First-principles data

When the reaction [C4H12NSi]* + Ru(chd)(CO)3 → [C4H12NSi]Ru(chd)(CO)2* + CO (Ru(chd)(CO)3 = tricarbonyl(1,3-cyclohexadiene)ruthenium) at a full inhibitor layer of bis(dimethylamino)dimethylsilane (bound by SiMe2(NMe2)2 + H* → SiC4H12N* + C2H7N; 0.7 per nm²) on methyl-terminated amorphous SiO2 with residual OH (2.8 Si-CH3 and 1.4 OH per nm²), a model of SiOCH (supercell area 1.45 nm², p_gas = 10 Pa) is calculated with transition-state theory on optB88-vdW//r²SCAN+rVV10 (remark: not checked against measurements; an unconfirmed saddle; one patch of a glass that a learned potential made; the slab may have a lower form; with estimated vibrations), the log10 of the net turnover frequency in s⁻¹ at 150 °C, neglecting competing reactions is -14.6, the log10 of the net turnover frequency in s⁻¹ at 250 °C, neglecting competing reactions is -12.1 and the log10 of the net turnover frequency in s⁻¹ at 350 °C, neglecting competing reactions is -10.3.